Cd2Au3K (P6/mmm, hexagonal) by DFT-r2SCAN → volume 23.0 Å³/atom